Computed values

Calculations on a two-dimensional crystal of ordered MoSe1.5Te0.5 (Pm) (N = 3 layers) with r2SCAN+rVV10 yield an electronic DOS in a window of about ±0.2 eV centered on the Fermi energy of 0.156 states/eV per atom.

With HSE06@PBE, we obtain for the ordered CdS0.5Se0.5(11-20) surface (P3m1) (d_slab = 8.4 Å) a VBM depth below vacuum of 6.58 eV.

Calculations on the Ni4Cu(110) surface (I4/m) (d_slab = 11.7 Å) with HSE12s (remark: doubtful: it includes the strain energy of another functional's geometry) yield a surface energy γ of 0.43 J/m2.

With vdW-DF-cx, we obtain for Mn substituting for Ti in ilmenite NiTiO3 (R-3) (25% Mn) (remark: not the ground state) a computed largest spacing between adjacent energy levels near the Fermi level of 0.553 eV and a computed energy of the lowest unoccupied state relative to the highest occupied state of 0.553 eV.

Calculations on a neutral W vacancy (site 2 of 3) in W3Rh5 (Amm2) (32-atom cell) with r2SCAN+SOC yield an electronic DOS in a window of about ±0.4 eV centered on the Fermi energy of 0.711 states/eV per atom.

Calculations on the pyrite-type magnesium ditelluride(110) surface (d_slab = 7.4 Å) with revTPSS yield a CBM depth below vacuum of 3.75 eV.

Calculations on vanadium substituting for Sn in CdI2-type stannic selenide (25% V substitution) with LDA (VWN) yield a total magnetic moment per cell of 0.985 Bohr magnetons and a maximum local spin moment of 0.950 Bohr magnetons.

Calculations on the CaV2Ga4(101) surface (I4/mmm) (d_slab = 12.1 Å) with HSE06 yield a workfunction of 4.66 eV.

Calculations on the HgZn2SSe2(010) surface (Imm2) (d_slab = 8.1 Å) with r2SCAN yield a surface energy γ of 0.34 J/m2.

With r2SCAN+D3(BJ), we obtain for Ag substituting for Na (6-fold site) in Fr2Na3I5 (C2/m) (on 1 of 9 sublattice sites) a computed largest spacing between adjacent energy levels near the Fermi level of 3.262 eV and a computed energy of the lowest unoccupied state relative to the highest occupied state of 3.262 eV.

With r2SCAN+SOC, we obtain for MgZrPtPd (F-43m) an electronic DOS in a window of about ±0.4 eV centered on the Fermi energy of 0.559 states/eV per atom.

With PBEsol, we obtain for Zr5NbB4C (C2/m) an electronic DOS in a window of about ±0.4 eV centered on the Fermi energy of 0.442 states/eV per atom and an energy of mixing ΔE_mix (reference states: Zr5NbC5 and Zr5NbB5, both in space group C2/m) of 1.421 meV per atom.

Calculations on Ta substituting for Al in ScAlO3 perovskite (Pnma) (1 in 8) with r2SCAN yield a total magnetic moment per cell of 2 Bohr magnetons.

Calculations on Na substituting for Ca in CaYNi2As2 (P-3m1) (on 1 of 4 sublattice sites) with PET-MAD-S 1.6 (machine-learned potential) yield an energy of substitution of 1.77 eV.

Calculations on Sc4FeRh3 (I4/mmm) with PET-OMat-S (machine-learned potential) yield an incompressibility of 128 GPa.

With vdW-DF-cx, we obtain for the AgZn2AlSe4(100) surface (I-42m) (d_slab = 8.6 Å) (remark: doubtful: it includes the strain energy of another functional's geometry) a surface energy γ of 0.82 J/m2.

With PBEsol, we obtain for ScZr4Se8 (R-3m) an electronic DOS in a window of about ±0.4 eV centered on the Fermi energy of 0.405 states/eV per atom.

With r2SCAN, we obtain for a neutral Ga vacancy in KGa (Pnma) (32 atoms per supercell) an avg. 1NN radial relaxation around the defect (+ outward, − inward) of -1.002 Å and a maximum host-atom displacement of 1.003 Å.

With r2SCAN, we obtain for Fe substituting for Al (site 1 of 7) in Co3Ni4Al7 (P4mm) (14.3% Fe substitution) (remark: doubtful: the cells may be in different spin or electronic states, so their differences needn't come from the stated change) a mean distance between the dopant and its 8 nearest neighbours of 2.478 Å and a ΔV_atom/V_atom of 0.218 %.

Calculations on the monoclinic V6C5(110) surface (C2/m) (d_slab = 12.5 Å) with r2SCAN yield a surface energy γ of 3.06 J/m2.

Calculations on a film, in (0001) orientation, of Pt2Cu (roughly 13 Å in thickness, outermost Pt sites occupied by Au) with PBEsol yield an electronic DOS in a window of about ±0.2 eV centered on the Fermi energy of 0.526 states/eV per atom.

Calculations on a neutral Mg vacancy (site 2 of 7) in Mg14NiSn (Amm2) (32 atoms per supercell) with AM05 yield an electronic DOS in a window of about ±0.4 eV centered on the Fermi energy of 0.410 states/eV per atom.

With r2SCAN+D3(BJ), we obtain for C substituting for S (site 3 of 3) in Ta2PdS6 (C2/m) (on 1 of 18 sublattice sites) a unit-cell parameter a of 11.96 Å, a b lattice parameter of 3.206 Å, a lattice constant c of 9.948 Å, a mean distance between the dopant and its 3 nearest neighbours of 1.975 Å and a ΔV_atom/V_atom of -0.622 %.

Calculations on neutral antisite P on the Al sublattice in ordered In0.75Al0.25P0.5As0.5 (P3m1) (relative to the pure elements, supercell of 32 atoms) with r2SCAN yield an E_f of 2.86 eV.